Calculated properties

isolated F adatom on Nb(100) | r2SCAN+rVV10 | nearest-neighbour distance to Nb at the saddle point for the most facile hop: 1.94 Å | perpendicular height at the transition state for the most favourable hop, referenced to the clean surface's highest atom: 1.99 Å | net atomic charge from Bader analysis at the saddle of the easiest hop: -0.75 e | Hirshfeld spin moment (absolute value) of the diffusing adatom at the top of the lowest hopping barrier: 0.00 μ_B